Formula & Space group & System & Functional & Remark & Result \\
\hline
BaAl$_2$ZrO$_6$ & P4/mmm, #123 & - & PET-OMAD-S (machine-learned potential) & - & volume 10.4 Å³ per atom \\
CeSF & P4/nmm, #129 & - & OFR2 & doubtful: the average over energy may be far from the value at the Fermi level itself, and can even change the other way & density of states within about 0.2 eV of the Fermi level 1.586 states/eV per atom \\
MoCo$_2$Ni & P4/mmm, #123 & - & PET-OMat-S (machine-learned potential) & - & shear modulus (Hill average) 107.8 GPa; Young's modulus (Hill average) 280.2 GPa; elastic constant C11 331.6 GPa; elastic constant C12 185.1 GPa; elastic constant C13 178.1 GPa; elastic constant C33 345.8 GPa \\
CrGa & I4$_1$/amd, #141 & - & DFT-r2SCAN & not the ground state & net moment 1.67 μB per atom \\
Ni$_2$PtSi & Pmc2$_1$, #26 & keeping the Ni$_2$GeSi lattice & LAK & doubtful: the average over energy may be far from the value at the Fermi level itself, and can even change the other way & density of states within about 0.2 eV of the Fermi level 0.399 states/eV per atom \\
Cs$_2$UO$_2$Cl$_4$ & C2/m, #12 & +1.5% equibiaxial strain in (001) & DFT-PBEsol & doubtful & hole mass (harmonic mean over directions) 7.757 m_e \\
Er$_3$GaO & Pm$\bar{3}$m, #221 & - & DFT-r2SCAN & - & density of states within about 0.2 eV of the Fermi level 1.360 states/eV per atom; spin polarisation near the Fermi level -72.58 %; largest spin moment on one atom 2.625 μB \\
FeNiSe & P-3m1 & - & rev-vdW-DF2 & - & volume 15.5 Å³ per atom \\
TiMn$_2$ & Fd$\bar{3}$m, #227 & moments aligned ↑↑↓↓ & DFT-r2SCAN & - & density of states within about 0.2 eV of the Fermi level 0.707 states/eV per atom; largest spin moment on one atom 2.229 μB \\
Cs$_4$TaSb$_3$N$_8$ & P$\bar{4}$, #81 & - & DFT-HSE06 & - & calculated smallest direct gap 2.760 eV \\
Fe$_2$NiB & I$\bar{4}$, #82 & -0.5% strain applied along the [001] axis & PBEsol+DMFT & - & largest lasting moment of a d shell in the paramagnet 1.610 μB; largest instantaneous moment of a d shell 2.281 μB; mass enhancement of the quasiparticles 2.901 \\
Na$_2$TlPS$_4$ & I$\bar{4}$2m, #121 & - & DFT-HSE06 & - & volume 25.3 Å³ per atom \\